Calculations on interstitial Li in C (space group Fd-3m) (neutral, 1 unpaired electron) with HSE06 (remark: from a small supercell, whose images affect the defect strongly) yield a distance from Li to C (the 2 nearest C) of 1.61 Å, a stretching force constant between Li and C (the 2 nearest C) of 17.1 eV/Å², a distance from Li to C (the 3rd to 4th nearest C) of 1.68 Å, a stretching force constant between Li and C (the 3rd to 4th nearest C) of 13.1 eV/Å², a distance from Li to C (the 5th nearest C) of 1.77 Å and a stretching force constant between Li and C (the 5th nearest C) of 8.7 eV/Å².